First-principles data

compound	symmetry	case	theory	remark	result
monoclinic ordered Cs2Te2.5Se0.5	#8	-	MACE-MPA-0 (machine-learned potential)	doubtful: it relaxed to a cell whose proportions differ from the given one's by over 8%	compression modulus 10 GPa
rhombohedral InGaSeTe	#160	free-standing 2D crystal, layer number N = 1	HSE06@PBE	doubtful	electron affinity (EA) 3.42 eV
TiNbRu2	Fm-3m	(110) surface, 4.4 Å film	PBEsol	-	surface energy per unit area 2.34 J/m^2
trigonal MgCd2Te3 (11-20)	#156	slab thickness = 4.6 Å	PBE+D3(BJ)	-	E_vac − E_VBM 5.55 eV